crystal	space group	system	functional	remark	result
rhodium selenide (Rh$_3$Se$_8$)	R$\bar{3}$	Ni substituting for Rh, 1 of 9 replaced	vdW-DF-cx	-	average DOS within approximately ±0.4 eV of the Fermi level 0.296 states/eV per atom; near-E$_F$ spin polarization -2.33 %; total magnetic moment per cell 1.204 μ_B; highest spin moment of any atom 0.647 μ_B
cesium silver niobium sulfide (Cs$_2$AgNbS$_4$)	Fddd	(010) face, thickness t = 7.0 Å	DFT-LDA	-	ionisation energy 4.65 eV
Ba2InGaO5	Ima2	Zn substituting for Ga, 1 in 4	vdW-DF2	doubtful: the moment doesn't fit the electron count, so bands are partly filled on this k-mesh	total magnetic moment per cell 0.776 μ_B; highest spin moment of any atom 0.115 μ_B
Zr4NiCu	I422	(100) surface, 6.5 Å film	DFT (PBEsol)	-	WF 3.30 eV